First-principles data

At the DFT-PBE level, palladium replacing copper (site 1 of 3) in monoclinic SnAlCu3Ag3 (#6) (1-in-12 replacement) shows a lattice constant a of 4.898 Å, a lattice constant b of 4.466 Å, a lattice constant c of 5.905 Å, a mean distance from the doped site to its 12 nearest neighbours of 2.861 Å and a change in volume per atom of 0.463 %.
According to PBE+D3(BJ), a neutral Cu interstitial in InGa3SeS3 (P3m1) (32-atom cell) has a largest shift of a host atom of 0.272 Å.
At the SCAN level, eta-Pd2Zr4O (remark: doubtful) shows a density of states within about 0.4 eV of the Fermi level of 0.879 states/eV per atom.
At the rev-vdW-DF2 level, monoclinic SnGeSb4Te8 (#10) shows a formation energy of -0.15 eV/atom.
According to DFT-HSE06, an isolated sheet of rhombohedral Sb2SSeTe (#160) (thickness of 2 layers) has a calculated band gap of 0.49 eV.
At the DFT-PBE level, neutral antisite tantalum on the hafnium sublattice in orthorhombic TaHfSi (#62) (24-atom simulation cell, with respect to the elemental phases) (remark: doubtful: it includes the strain energy of another functional's geometry) shows a formation energy of 0.27 eV.
At the PBE+D3(BJ) level, As substituting for Te (next to 3 Ga) in InGaSeTe (P3m1) (1 in 8) (remark: doubtful: the moment doesn't fit the electron count, so bands are partly filled on this k-mesh) shows a net spin moment of the cell of 0.866 μB and a largest spin moment on one atom of 0.060 μB.
At the DFT-PBE level, the orthorhombic HgNa (001) surface (#63) (film 10.7 angstroms in thickness) shows a density of states within about 0.2 eV of the Fermi level of 0.385 states/eV per atom.
According to WC, a (010) film of Sn2GeSi (about 8 Å thick (on the ordered crystal's own axes), with Pb for the outermost Ge) has a calculated band gap of 0.00 eV.
According to PBE+D3, InGaSe2 (P-3m1) has a calculated band gap of 0.42 eV.
According to PBE+D3(BJ), monoclinic Bi4Se3Te3 (#10) (remark: doubtful: the gap is so narrow that the bands may be crossed or inverted) has a calculated smallest direct gap of 0.143 eV.
At the PBE0@PBE level, the trigonal GaAl2P2As (11-20) surface (#156) (film 3.9 angstroms in thickness) shows a calculated band gap of 3.47 eV.
According to DFT-PBE, Zn substituting for Al (6-fold site) in InGaAl2O6 (Cm) (1 in 6) has a calculated widest gap near the Fermi level of 2.385 eV and a calculated gap between filled and empty levels of 0.000 eV.
According to optB88-vdW, a neutral W-on-Ir antisite in NbWIr2O8 (Cmmm) (24-atom cell, from the pure elements) (remark: doubtful: it includes the strain energy of another functional's geometry) has a formation energy of -2.54 eV.
According to RPBE, rhombohedral SnZn2SiO6 (#146) has a hole mass (harmonic mean over directions) of 2.224 m_e.
At the DFT-PBE level, hafnium replacing vanadium in rhombohedral VF3 (#167) (12.5% Hf doping) (remark: doubtful) shows a density of states within about 0.4 eV of the Fermi level of 0.525 states/eV per atom and a spin polarisation near the Fermi level of 100 %.